Crystal & Symmetry & Functional & Remark & ΔH$_f$ [eV/atom] \\
\hline
ScLiFr$_2$Br$_2$Cl$_4$ & I4/mmm, No. 139 & PET-MAD-S 1.6 (machine-learned potential) & - & -2.3 \\
HfGa$_2$CdO$_6$ & P$\bar{3}$m1, No. 164 & rVV10 & - & -2.2 \\
ordered AuBr$_{1.5}$Cl$_{0.5}$ & Pm, No. 6 & HSE06+D3(BJ) & - & -0.2 \\
Mg3AuAg2 & P4/mmm & HSE & - & -0.3 \\
Be2SnGeAs4 & I-4 & WC & - & -0.2 \\
AgCa$_2$ & I4/mcm, No. 140 & rev-vdW-DF2 & doubtful: it includes the strain energy of another functional's geometry & -0.2 \\
CdHg3TeSe3 & Cm & PET-OMat-S (machine-learned potential) & - & -0.3 \\
Hf3Ru2Fe & P4/mmm & MACE-MPA-0 (machine-learned potential) & - & -0.6 \\
ordered Ge$_{0.625}$Si$_{0.375}$ & Pm, No. 6 & HSE & - & 0.0 \\
Ni4N & Pm-3m & mBEEF & - & 0.2 \\
AlIrTi & P$\bar{6}$2m, No. 189 & HSE & - & -1.1 \\
Ag$_3$Fe$_3$O$_4$ & R$\bar{3}$m, No. 166 & r²SCAN & not the ground state & -0.3 \\